Computed values

DFT (PBEsol) predicts that PbS2 (space group I4/mcm) (+1.2% uniaxial strain along [100]) has a strain-induced change in total energy of 0.388 meV atom⁻¹ and a σ_uniaxial (tensile > 0) of 0.458 GPa. SevenNet-l3i5 (machine-learned potential) predicts that LuLaS2 (space group R-3m, #166) has an atomic volume of 22.3 Å^3/atom. DFT (PBEsol) predicts that Cu2SiS3 (space group Imm2, #44) has a heat of formation of -0.49 eV per atom. vdW-DF-C09 predicts that Al3RuTi2 (space group P3m1, #156) has an atomic volume of 15.9 Å^3/atom. DFT (PBEsol) gives In3SbTe2 (IST) (space group Immm, #71) (under 2 GPa pressure) an atomic volume of 27.5 Å^3/atom. DFT (PBEsol) gives rhombohedral nickel carbide a DOS near E_F (about ±0.4 eV) of 0.617 states/eV per atom. r2SCAN meta-GGA predicts that Ti5Si (space group Cmmm, #65) has an atomic volume of 16.1 Å^3/atom. MACE-MPA-0 (machine-learned potential) gives GaAlZn3CdNa2O8 (space group P1, #1) a heat of formation of -1.90 eV per atom.